{"formula": "AlMe2(OiPr) adsorbed on bare cubic TaN(100), distorted", "case": "coverage 0.65 per nm², intact", "xc": "r²SCAN+rVV10", "remark": "the thin slab distorts; the surface is metastable, as it has a lower form", "largest adsorption-induced change in C-O bond length [Å]": 0.028}